DFT results

compound; system; method; remark; result
the reaction BC* → B* + C* on Si-terminated NiSi2(111); -; harmonic transition-state theory on optB88-vdW//rev-vdW-DF2; "the same calculation in rev-vdW-DF2 missed its lab check on barriers; a lower minimum than the products' lies just after the saddle"; log₁₀(k_−1/s⁻¹), reverse step, per site with θ = 1 for each reacting adsorbate, T = 300 °C 7.1
MoO₂(C₂H₄)I(a) → MoO₂I(a) + C₂H₄(a) on the molybdenum (110) surface; -; harmonic transition-state theory on r2SCAN+rVV10//rev-vdW-DF2; "the same calculation in rev-vdW-DF2 missed its lab check on barriers; a bond is so stretched that an adsorbate may be little more than its pieces"; log₁₀(k_−1/s⁻¹), reverse step, per site with θ = 1 for each reacting adsorbate, T = 300 °C 2.9
the reaction SiHI2* → SiHI* + I* on Cu(111); -; harmonic transition-state theory on RPBE//rev-vdW-DF2; "no saddle, as the path falls straight to the products; a reactant or product has no intact minimum"; log₁₀(k_−1/s⁻¹), reverse step, per site with θ = 1 for each reacting adsorbate, T = 300 °C 9.5
the reaction SiBrI2* → SiBrI* + I* on Si-terminated TaSi2(10-12); -; harmonic transition-state theory on optB88-vdW//rev-vdW-DF2; "the same calculation in rev-vdW-DF2 missed its lab check on barriers; the surface itself rearranges"; log₁₀(k_−1/s⁻¹), reverse step, per site with θ = 1 for each reacting adsorbate, T = 300 °C 8.8
SiH₂F* dissociation to SiH₂* + F* at the (211) surface of rhodium; -; harmonic transition-state theory on r2SCAN+rVV10//rev-vdW-DF2; "the same calculation in rev-vdW-DF2 missed its lab check on barriers; only an estimate, as no saddle converged; the slab's lower magnetic state isn't used"; log₁₀(k_−1/s⁻¹), reverse step, per site with θ = 1 for each reacting adsorbate, T = 300 °C 5.3
reaction Hhfac* → hfac* + H* on Al-terminated θ-CuAl2(001); Hhfac: hexafluoroacetylacetone (enol), hfac: hexafluoroacetylacetonate; harmonic transition-state theory on rev-vdW-DF2; "this method missed its lab check on barriers; the surface itself rearranges"; log₁₀(k_−1/s⁻¹), reverse step, per site with θ = 1 for each reacting adsorbate, T = 300 °C 1.3
MoO₂Cl₂* + Si* → MoO₂Cl* + SiCl* on Si-terminated Mo₅Si₃(110); -; harmonic transition-state theory on optB88-vdW//rev-vdW-DF2; the same calculation in rev-vdW-DF2 missed its lab check on barriers; log₁₀(k_−1/s⁻¹), reverse step, per site with θ = 1 for each reacting adsorbate, T = 300 °C 3.4
elementary step SiCl₃OC(CH₃)(CHC(CH₃)(O))* → SiCl₂OC(CH₃)(CHC(CH₃)(O))* + Cl* over the Si-terminated CoSi₂(111) slab; -; harmonic transition-state theory on r2SCAN+rVV10//rev-vdW-DF2; the same calculation in rev-vdW-DF2 missed its lab check on barriers; "log₁₀(k_−1/s⁻¹), reverse step, per site with θ = 1 for each reacting adsorbate, T = 300 °C -6.6; log10 of the reactive sticking coefficient at 300 °C -3.7"